## B1-phase AlN with Y occupying 41.7% of cation sites, zero pressure, one Al$_{28}$Y$_{20}$N$_{48}$ SQS
r²SCAN+rVV10 results
remark: the same calculation in HSE06 missed its lab check
calculated energy gap (counting any defect levels): 1.87 eV

## free-standing Hf$_{0.5}$Zr$_{0.5}$O$_{2}$ slab (parent phase: tetragonal P42/nmc, orientation: (001), cation layers: 2), indexed on a 3.6 × 3.6 × 5.2 Å cell, Hf and Zr in alternate planes, in-plane lattice relaxed, with areas as cut, bare, held to its symmetry
HSE06 on r²SCAN+rVV10 geometries results
remark: not checked against measurements; keeps its phase only while its symmetry is held; the k-mesh can miss a band edge
E$_{vac}$ − E$_{CBM}$(bulk) averaged over both faces: 2.80 eV

## single V atom on freestanding 1H-MoS$_{2}$ monolayer with an S divacancy formed by removing the top and bottom S atoms of one column, at its final position after adsorption
r²SCAN+rVV10 results
remark: this method missed its lab check
absolute out-of-plane displacement from the sheet mid-plane: 1.86 Å

## Ru (0001), bare, reaction Ru(dmbd)(CO)3 → Ru(dmbd)(CO)2* + CO* (Ru(dmbd)(CO)3 = tricarbonyl(2,3-dimethylbutadiene)ruthenium) at a full inhibitor layer of bis(dimethylamino)dimethylsilane (bound by SiMe2(NMe2)2 → SiC6H17N2* + ½ H2; 1.9 per nm²), 1.57 nm² slab cell, gas phase at 10 Pa
transition-state theory on optB88-vdW//r²SCAN+rVV10 results
remark: not checked against measurements; from a constrained structure, not a true saddle; the inhibitors move aside, over an unknown barrier; the top may be a constrained point on the way into the layer; with estimated vibrations
log10 of the rate constant from the adsorbed state in s⁻¹ at 250 °C: -0.8

## clean Ge(001)-2×1, strained by +1.5% in its plane, reaction Ge2H6(g) → GeH3* + GeH3* (dissociative adsorption; the two halves go to the two atoms of one dimer) at whichever two nearby dimer atoms give the lowest path (bare Ge and bare Ge), 2.64 nm² cell
RPBE//r²SCAN+rVV10 results
remark: not checked against measurements
adsorption energy of the reactant before it reacts (negative values mean binding): 0.20 eV
E$_{rxn}$ (product vs. separated reactants): -1.07 eV

## gaseous RuI3
PBE0-D3(BJ) results
distance from the Ru centre to the nearest I ligand atom: 2.487 Å
longest distance from the central Ru to a coordinated I: 2.523 Å
partial charge on the central Ru from intrinsic atomic orbitals: 0.58 e
Bader charge of the central Ru atom: 0.64 e

## SiH$_{4}$ adsorbed on GaN(10-10), with one F on each top Ga and one H on each top N, undissociated, 1.01 molecules/nm²
rev-vdW-DF2//r²SCAN+rVV10 results
remark: not checked against measurements
E$_{ads}$ (negative for stable adsorption): -0.28 eV

## non-crystalline InGaZnO$_{4}$ carrying 6.9 OH per nm² of surface, surface Zn atom (bonded to 4 O; 1.8 Å below the surface's top heavy atom; one of 2 alike)
r²SCAN ΔSCF on r²SCAN+rVV10 geometries results
remark: its lab check passed, but had no case like this; one small patch, and a learned potential made the glass; the surface is metastable, as it has a lower form
Zn 2p3/2 binding energy shift relative to the substrate peak: 0.40 eV
initial-state contribution to the substrate-referenced zinc 2p3/2 binding-energy shift: 0.12 eV
final-state (screening) contribution to the Zn 2p3/2 binding energy shift from the substrate line: 0.28 eV

## reaction C6H6* → cyclo[CCHCHCHCHCH]* + H* on Al-terminated Al3Ti(110)
r²SCAN+rVV10//rev-vdW-DF2 results
remark: the same calculation in rev-vdW-DF2 missed its lab check
activation energy from the adsorbed reactant: 1.45 eV
transition-state energy referenced to the vapor-phase reactant: 0.93 eV

## Al$_{0.67}$Sc$_{0.33}$N in the sodium chloride structure with Ca occupying 2.08% of the cation positions and O occupying 2.08% of the anion positions, zero pressure, one Al$_{31}$Sc$_{16}$CaN$_{47}$O SQS
r²SCAN+rVV10 results
remark: not checked against measurements
a-axis length: 4.232 Å

## dinickel silicide (Pnma), substitutional Pt on the Si site
RPBE + defect scattering theory results
remark: not checked against measurements
orientationally averaged specific residual resistivity (dilute limit): 23.2 μΩ cm per at.%

## N_O defect in a-In-Ga-O (In/Ga = 1/2), charge state 0, N–Ga bond length 1.83 Å, N–In bond lengths 2.08 and 2.17 Å
DFT (r2SCAN) results
remark: a learned potential made the glass
Bader partial charge on that nitrogen: -1.11 e

## Cu (111), bare, reaction MoCl5 → MoCl4* + Cl* at a full inhibitor layer of acetic acid (bound by AcOH → C2H3O2* + ½ H2; 6.7 per nm²), less one molecule per cell,, 1.48 nm² surface unit cell
r²SCAN+rVV10 results
remark: not checked against measurements; the inhibitors move aside, over an unknown barrier; the top may be a constrained point on the way into the layer
energy of the transition state with respect to the separated reactants: -1.39 eV
change in transition-state energy due to the inhibitor (inhibited − uninhibited, most favorable site on each): 2.18 eV

## L12 Pd$_{3}$Sc (Pm-3m)
LAK results
remark: not checked against measurements
total Fermi surface area, summed over both spins: 22.5 Å⁻²
average Fermi velocity: 6.63 ×10⁵ m/s
electronic density of states at the Fermi energy, N(E$_{F}$): 0.473 states/(eV atom)

## amorphous indium gallium zinc oxide with an atomic ratio of In:Ga:Zn = 2:1:3, O atom (bonded to 3 In and 1 Zn; 3.03 Å from the defect) at an O vacancy holding two H (charge 0; as two H on metals; the missing O was bonded to 1 In and 2 Zn; nearest metals Zn at 2.2 Å, In at 2.2 Å, Zn at 2.4 Å, In at 2.9 Å and Zn at 3.2 Å)
DFT (r2SCAN) results
remark: not checked against measurements; a learned potential made the glass; with the core hole its sign may differ
initial-state O 1s core-level binding energy shift relative to the O average in the defect-free film: 0.11 eV
defect-induced initial-state shift in the O 1s binding energy of the same atom: 0.11 eV

## B adatom on free-standing monolayer h-BN
rev-vdW-DF2 results
remark: not checked against measurements
ΔH$_{f}$ for q = 0 with α-B as the reservoir: 5.51 eV
defect formation energy in the neutral charge state, B-rich limit: 5.51 eV
defect formation energy in the neutral charge state, N-rich limit: 8.06 eV